Computed values

Al3BP3As [Pmm2], Sb substituting for As, 1 in 4
functional: DFT (r2SCAN)
substitutional energy: 1.5 eV

intermetallic U<sub>2</sub>Ni<sub>2</sub>In [#127], aluminum substitutional on indium, sublattice concentration 1/6
functional: DFT-LDA
remark: doubtful: it includes the strain energy of another functional's geometry
substitutional energy: -0.3 eV

Mg2HfIn [P4/mmm], Ga substituting for In, 1 in 8
functional: N12
substitutional energy: -0.3 eV

Pt<sub>3</sub>B<sub>2</sub> (platinum boride) [#167], carbon substitutional on boron, sublattice concentration 1/16
functional: DFT (PBEsol)
substitutional energy: 3.0 eV

PtSi3As2 [P1], Ga substituting for Si (site 1 of 6), 1 in 18
functional: hybrid DFT (HSE06)
remark: doubtful: it includes the strain energy of another functional's geometry
substitutional energy: 0.5 eV

delafossite ScCuO<sub>2</sub> [#166], aluminum substitutional on scandium, sublattice concentration 1/7
functional: PET-OMAD-S (machine-learned potential)
substitutional energy: 1.6 eV

Sn<sub>2</sub>S<sub>3</sub> (tin sulfide), phosphorus substitutional on sulfur (2-fold site) in a sheet, sublattice concentration 1/18
functional: MACE-MPA-0 (machine-learned potential)
substitutional energy: 1.4 eV

Sc<sub>2</sub>TiSnN (scandium titanium tin nitride) [#123], arsenic substitutional on nitrogen, sublattice concentration 1/6
functional: hybrid DFT (HSE06)
substitutional energy: 3.3 eV

alpha-Sn [Fd-3m], Ru substituting for Sn, 1 in 32
functional: SevenNet-l3i5 (machine-learned potential)
substitutional energy: 1.6 eV

intermetallic Ti<sub>3</sub>IrRh<sub>2</sub> [#123], magnesium substitutional on titanium (next to 4 Ir, 4 Rh and 4 Ti), sublattice concentration 1/12
functional: hybrid DFT (HSE06)
remark: doubtful: it includes the strain energy of another functional's geometry
substitutional energy: 0.0 eV

Mo<sub>3</sub>GaSe<sub>3</sub> (molybdenum gallium selenide) [#176], aluminum substitutional on gallium, sublattice concentration 1/4
functional: SevenNet-l3i5 (machine-learned potential)
substitutional energy: 0.8 eV

In<sub>7</sub>P<sub>2</sub>Sb<sub>5</sub> [#1], tellurium substitutional on antimony (site 5 of 5), sublattice concentration 1/10
functional: PET-MAD-S 1.6 (machine-learned potential)
substitutional energy: -0.4 eV

In2Ga2P3Sb [P3m1], Ge substituting for P (site 1 of 3), 1 in 12
functional: MS-B86bl
remark: doubtful: the cell isn't fully relaxed
substitutional energy: 1.0 eV

intermetallic BaAg<sub>2</sub>In<sub>2</sub> [#67], cesium substitutional on barium, sublattice concentration 1/6
functional: PET-OMat-S (machine-learned potential)
remark: doubtful: it relaxed to a cell whose proportions differ from the given one's by over 8%
substitutional energy: 1.5 eV

MgC<sub>2</sub> (magnesium carbide) [#136], niobium substitutional on magnesium, sublattice concentration 1/16
functional: DFT (PBEsol)
substitutional energy: 1.1 eV

β-MoGe2 [I4/mmm], Sb substituting for Ge, 1 in 18
functional: r²SCAN+D3(BJ)
substitutional energy: 1.0 eV

HfSe<sub>3</sub> (hafnium selenide) [#11], chromium substitutional on hafnium, sublattice concentration 1/8
functional: hybrid DFT (HSE06)
remark: doubtful: it includes the strain energy of another functional's geometry
substitutional energy: 3.7 eV

CuHg2GaS4 [I-4], Al substituting for Hg (site 1 of 2), 1 in 8
functional: vdW-DF2
remark: doubtful: it includes the strain energy of another functional's geometry
substitutional energy: -2.5 eV

ScFe<sub>2</sub>SnO<sub>6</sub> (scandium iron tin oxide) [#146], indium substitutional on tin, sublattice concentration 1/4
functional: r²SCAN+rVV10
remark: doubtful: it includes the strain energy of another functional's geometry
substitutional energy: -0.7 eV

UAsTe [P4/nmm], Bi substituting for Te, 1 in 8
functional: hybrid DFT (HSE06)
remark: doubtful: it includes the strain energy of another functional's geometry
substitutional energy: 1.4 eV

PbSnSe2 [P-1], Bi substituting for Se (next to 2 Pb and 4 Sn), 1 in 12
functional: WC
remark: doubtful: it includes the strain energy of another functional's geometry
substitutional energy: 1.7 eV

MgCdZn2S4 [I-42m], Hg substituting for Zn, 1 in 8
functional: DFT (r2SCAN)
substitutional energy: 1.6 eV

ordered Hf<sub>0.5</sub>Zr<sub>0.5</sub>Cr<sub>2</sub> [#216], titanium substitutional on hafnium, sublattice concentration 1/4
functional: rMS-RPBEl
substitutional energy: 0.0 eV

D019 WCo3 [P63/mmc], V substituting for Co, 1 in 18
functional: DFT (r2SCAN)
remark: doubtful: it includes the strain energy of another functional's geometry
substitutional energy: 0.2 eV